{"formula": "LuYIr6B2C2", "sg": "P-6m2", "xc": "SevenNet-l3i5 (machine-learned potential)", "remark": "doubtful: the cell and its end members may not have kept one structure", "mixing enthalpy with respect to P6/mmm LuYIr6B4 and P6/mmm LuYIr6C4 [meV per atom]": -0.122}